DFT results

## NbCl5 in P63/mmc
HSE06+D3 results
remark: doubtful: two programs disagree under rev-vdW-DF2
a-axis lattice constant: 7.468 Å
unit cell dimension c: 8.082 Å

## Ta2Ni3PdAu2 in #72, Ibam atomic arrangement with 50% mixed pairs
DFT (r2SCAN) results
calculated band gap Eg: 0.00 eV

## Ni3Tl2SeS in #160, constrained to the Pd3Tl2SeS lattice
MACE-MPA-0 (machine-learned potential) results
Voigt–Reuss–Hill shear modulus: 8.63 GPa
polycrystalline Young's modulus (Hill): 21.92 GPa
elastic constant C11: 25.65 GPa
elastic constant C12: 12.33 GPa
elastic constant C13: 10.39 GPa
elastic constant C33: 25.23 GPa

## L12 TaCo3 in Pm-3m, +1.5% uniaxial strain along [111]
EAM (force field) results
E_strained − E_unstrained: 2.530 meV/atom
axial stress under uniaxial loading (tensile positive): 4.396 GPa

## Pd5AuIn4 in P4/mmm, +2% biaxial strain in the (100) plane
DFT (r2SCAN) results
volume: 17.4 A^3/atom

## Li3MgAl4 in #115
DFT (r2SCAN) results
formation energy: -0.09 eV atom⁻¹

## SnGeSTe in Pm, -3% uniaxial strain along [010]
r²SCAN0 results
calculated band gap Eg: 1.31 eV

## TiIr2 in #65
DFT-PBEsol results
compression modulus: 293 GPa

## Y4BiTe3 in #65
PET-MAD-S 1.6 (machine-learned potential) results
relative energy E_rel (reference: I4/mmm ordering): -1.547 meV/atom

## LaPtPd2Ga2 in Cmmm, -3.6% biaxial strain in the (010) plane
WC results
calculated band gap Eg: 0.00 eV

## HfFeIr2Co2Ga2 in #115
DFT (LDA) results
magnetic moment: 0.46 μB per atom

## paraelectric lithium metaniobate in #167
DFT-PBEsol results
elastic constant C33: 267.9 GPa
elastic constant C44: 101.3 GPa
Poisson's ratio (Voigt–Reuss–Hill average): 0.242
polycrystalline P-wave velocity: 7.755 km s⁻¹
transverse elastic wave velocity in the polycrystal: 4.525 km s⁻¹
Debye temperature from elastic constants: 680.6 K
measured: LiNbO3 (R3c): transverse speed of sound 3.57 km/s, Debye temperature 571 K (single crystal, from elastic constants, niobium-rich crystal, from measured elastic constants); LiNbO3 (trigonal, R3c): Poisson's ratio 0.261 (single crystal, 298 K, Hill average of single-crystal constants, adiabatic, ultrasonic pulse), longitudinal speed of sound 6.672 km/s (single crystal, 298 K, Hill average of single-crystal constants, adiabatic, ultrasonic pulse)

## KCO2H in #63
DFT (r2SCAN) results
a-axis lattice constant: 5.901 Å
unit cell dimension b: 6.725 Å
unit cell dimension c: 6.866 Å
mass per unit volume: 2.051 g cm⁻³
mean distance to the closest neighbouring atom: 1.510 Å

## Sc4Pt3Zn in #123, +0.8% (001) biaxial strain
DFT-PBEsol results
remark: doubtful
E_strained − E_unstrained: 1.345 meV/atom

## V5Mn4Cu in P4/mmm, at 9 GPa
DFT (r2SCAN) results
ΔV/V0: -3.404 %

## Pd3Cu2 in #166
hybrid DFT (HSE06) results
near-Fermi-level density of states (DOS, window half-width ≈ 0.2 eV): 0.734 states/eV per atom

## Zr2TiAg3 in #123
SevenNet-l3i5 (machine-learned potential) results
remark: without LO-TO splitting
highest-frequency Γ mode without LO–TO splitting: 205 cm-1

## BNT (NaBiTi2O6) in #12
hybrid DFT (HSE06) results
shortest Bi nearest-neighbor distance: 2.306 Å

## Ca2MnO3 in #71, ε_[010] = +1.2%, uniaxial
WC results
magnetic moment: 0.00 μB per atom

## LaYAl2O6 in Pmma, Pmma order with 67% unlike pairs
TPSS results
electron band mass: 0.69 m0

## VAu2 in Cmcm, -3% uniaxial strain along [100]
BEEF-vdW results
magnetic moment: 0.00 μB per atom

## ScGa2AlN4 in #6, sheared by +4.5% between the [100] and [010] axes
DFT (r2SCAN) results
E_strained − E_unstrained: 6.134 meV/atom
τ: 3.658 GPa

## CsYbS2 in P63/mmc
hybrid DFT (HSE06) results
remark: doubtful: two programs disagree under PBEsol; 4f levels left out
calculated band gap Eg: 3.13 eV

## Pt4Cu3Al in #139
LAK results
near-Fermi-level density of states (DOS, window half-width ≈ 0.2 eV): 0.379 states/eV per atom